According to DFT (PBEsol), a neutral oxygen self-interstitial in K3ZrTa2O9 (potassium zirconium tantalum oxide) [P-3m1] (45-atom cell) has a density of states within about 0.4 eV of the Fermi level of 0.458 states/eV per atom.

At the PBEsol+DMFT level, ZrCrAlC (zirconium chromium aluminum carbide) [P-6m2] shows a largest lasting moment of a d shell in the paramagnet of 1.037 μB and a largest instantaneous moment of a d shell of 2.211 μB.